DFT results

Formula; Space group; System; Method; Remark; Result
D023 MnPd3; I4/mmm; (001) surface, top layer 2 Pd, then MnPd and, on the other side, top layer MnPd, then 2 Pd; r2SCAN; -; "mean surface energy γ 1.74 J/m²; tensile surface stress averaged over both faces and all in-plane directions 1.8 N/m"
TeSe; P1; v_Se, on the 1a site, fractional coordinates 0.5, 0.23, 0.68; r2SCAN+rVV10 with HSE06 band edges; further charges may be stable; "ZPL for capture of a valence-band hole (initial charge state -2) 0.59 eV; E_rel (h⁺ capture at q = -2) 0.09 eV; mean energy of the phonons coupled to hole capture by a centre of charge -2 13 meV; S (Huang–Rhys, lower bound) for h⁺ capture at q = -2 7.1; classical hole capture barrier from the configuration coordinate diagram (initial charge -2) 0.71 eV; peak photon energy emitted if hole capture by the -2 charge state is radiative 0.50 eV"
HgCd2S3; Cc; interstitial H, in the growth that favours it most; r2SCAN+rVV10 with HSE06 band edges; -; energy of defect formation with the Fermi level at the gap centre 1.06 eV
In2Te5; C2/m; -; r2SCAN+rVV10; -; "exfoliation energy per unit area 18.5 meV Å⁻²; exfoliation energy 95 meV per atom; monolayer E_vac − E_VBM 5.22 eV"
orthorhombic Zr2WO4(PO4)2; -; (100) surface, top layer O, then O, O and P; r2SCAN; -; O surface-atom displacement along the outward normal, referenced to the slab center -0.14 Å
LaCo2AsN; Cmcm; (001) surface, top layer half a layer of LaAs, then Co; r2SCAN; -; E_surf 1.3 J/m²
alpha-quartz SiO2; P3221; Mg on Si's site next to a vacancy of O; HSE06; -; "trap level Et − Ev (+1/0) 1.32 eV; trap depth Ec − Et (+1/0) 6.46 eV; trap level Et − Ev (0/-1) 4.94 eV; trap depth Ec − Et (0/-1) 2.84 eV; trap level Et − Ev (-1/-2) 5.28 eV; trap depth Ec − Et (-1/-2) 2.51 eV"
Wadsley–Roth Nb9O21(PO4); I-4; (120) surface, top layer O, then O, O, O and O; r2SCAN; -; work function 6.5 eV